Simulation summary

MnPt8 [No. 139] by HISS => electronic density of states near the Fermi level (within about 0.2 eV) 0.408 states/eV per atom, spin polarization near the Fermi level -16.46 %, maximum site-projected spin moment 4.386 μ_B